We ran r2SCAN+rVV10//rev-vdW-DF2 on the reaction Ir(EtCp)* → Ir* + (EtCp)* on Ir(211) (remark: this method puts whole depositions too far uphill) and found that its reaction energy E_rxn, non-interacting separate adsorbates is 0.07 eV.
When tetragonal diplatinum silicide in I4/mmm, No. 139 (tensile loading in the [110] direction, uniaxial stress state) is calculated with r²SCAN, the σ_true (tension, ε = 1%) is 3.20 GPa, the σ_true (tension, ε = 1.75%) is 5.51 GPa and the σ_true (tension, ε = 2.1%) is 6.10 GPa.
When CH3CH2CH2CH3 adsorbed on Al-terminated γ-TiAl(110) is calculated with detailed balance with unit sticking on rev-vdW-DF2 (remark: this method missed its lab check on binding energies), the log10 k_des(200 °C) in s⁻¹ is 12.2, the log10 k_des(300 °C) in s⁻¹ is 12.7 and the log10 k_des(400 °C) in s⁻¹ is 13.0.
When a Pt atom (bonded to 12 Pt at 2.74 to 2.83 Å; 4.6 Å into the electrode from the electrode's outer plane) in a stack of Pt(111)/a-ZrO2/Pt(111) is calculated with LAK ΔSCF on r2SCAN geometries (remark: atoms' shifts narrowly missed their lab check; one small model of the interface), the E_B(Pt 4f) − mean E_B(Pt 4f, electrode interior) is 0.01 eV.
We ran r2SCAN on HSE06 geometries on Cl on N's site in wurtzite AlN in P63mc (charge +1, spin 1/2, about Cs symmetry, nucleus: Al with 3 N at 1.85 to 1.87 Å, 1 Cl at 2.46 Å and 2 Al at 2.59 to 2.60 Å, with the most spin) (remark: the isotropic part lacks core polarization) and found that its isotropic hyperfine parameter a for ²⁷Al is 285 MHz and its axial part b of the aluminum-27 hyperfine interaction (A∥ = A_iso + 2b) is 34.1 MHz.
We ran CCSD(T)//ωB97X-D3(BJ) (ωB97X-V for some structures) on the gas-phase oxidative addition MoCp(CO)(NO) + HCl → MoHCpCl(CO)(NO) (remark: the same calculation in ωB97M-V missed its lab check on transition metals' reaction enthalpies) and found that its heat of reaction ΔH at 298 K is -165.6 kJ mol⁻¹.
We ran HSE06-D3//r2SCAN+rVV10 on OH on 4H-SiC(0001) terminated by one H atom per surface Si atom (coverage 1.02 per nm², reacted: OH2 (with H from the surface, unbound)) (remark: not checked against measurements; other products may be lower) and found that its adsorption energy with surface reaction, referenced to the gas-phase molecule (exothermic negative) is -1.46 eV.
When an interstitial In atom in organosilicate glass (SiCOH) with a single methyl group per Si (charge state 0, ground-state site in each structural model, averaged over models) is calculated with PBEsol on r2SCAN geometries (remark: not checked against measurements; the glass is a bond-switching model), the solution energy relative to bulk In is 2.40 eV and the solution energy relative to a free In atom is -0.33 eV.
When wurtzite GaN with Zn on 25% of the cation sites and Si on 25% of the cation sites (stress-free, one quasi-random Ga24Zn12Si12N48 cell) is calculated with PBEsol (remark: not checked against measurements), the piezoelectrically stiffened longitudinal sound velocity along the c axis is 8.37 km/s.
When HfO2:Si (6.25 cat%) in the monoclinic P21/c phase (coherent with the (001) plane of the polar phase at +1% biaxial strain, in its own most stable orientation, one SQS supercell (Hf30Si2O64)) is calculated with LDA (remark: not checked against measurements), the mean static dielectric constant at fixed strain is 17.2, the ε_zz(0) at fixed strain, z along the film normal, long and twofold axes perpendicular to z is 19.7, the average high-frequency dielectric constant ε_∞ is 4.89, the smallest eigenvalue of the static ε_r tensor at zero strain change is 14.8, the middle eigenvalue of the static dielectric tensor at fixed strain is 16.9 and the highest principal component of the static clamped-strain permittivity is 19.8.
When an adlayer of atomic N on Al-terminated Al3Ta(110) (1.4 nm² cell) is calculated with rev-vdW-DF2 (remark: not checked against measurements; the surface itself rearranges; lies above a mixture of thinner and denser layers in rev-vdW-DF2), the mean reaction energy per adsorbate for forming the adlayer from N2(g), at 4.3 nm⁻² is -0.92 eV and the mean reaction energy per adsorbate for forming the adlayer from N2(g), at 6.5 nm⁻² is -0.89 eV.
When an O atom (bonded to 2 In and 1 Ga at 1.84 to 2.13 Å) in amorphous multicomponent oxide with In, Ga and Zn cations in a mole ratio of 4:2:3 (non-defective cell, melt-quench realization 2) is calculated with HSE06 on r2SCAN geometries (remark: such values missed their lab check; a learned potential made the glass), the nuclear quadrupole coupling constant C_Q of ¹⁷O is 4.99 MHz.
We ran ωB97M-V//ωB97X-D3(BJ) on the gas-phase dissociative electron attachment e⁻ + GeH2(OMe2) → GeH2⁻ + Me2O (remark: not checked against measurements) and found that its thermochemical threshold at 0 K is -0.33 eV.
When the reaction GeH2(g) → GeH2* (addition to dangling bonds; the Ge atom bridges the two sites) at the two atoms of one dimer (bare Si and bare Si) on otherwise Cl-covered Si(001)-2×1 (2.36 nm² cell) is calculated with r2SCAN+rVV10, the zero-point correction to the reaction energy (from the separated reactants to the product) is 0.15 eV.
When a vacancy on the Mg sublattice (V_Mg) in rock-salt magnesium oxide (lowest formation energy configuration for each q) is calculated with r²SCAN (remark: not checked against measurements), the isotropic elastic dipole in charge state -2 with the Fermi level at the VBM (positive for lattice expansion) is 4.4 eV.
We ran HSE06 ΔSCF on r2SCAN geometries on a Zn atom (neighbours O at 1.92, 1.93 and 1.96 Å; H at 1.64 Å; nearest metal Ga at 2.99 Å; 1.64 Å from the defect) at interstitial H (charge -1; as H on metal; nearest metals Zn at 1.6 Å, In at 1.8 Å, In at 3.2 Å, In at 3.4 Å and Ga at 3.5 Å) in amorphous In-Ga-Zn oxide (In:Ga:Zn = 2:1:1) (remark: not checked against measurements; a learned potential made the glass; usually not the lowest form at this charge; includes a lasting rearrangement of the glass; without the cell's charged background, about 0.2 eV higher per unit of positive charge) and found that its zinc 2p core-level binding energy minus its mean value in the film without defects is -0.29 eV.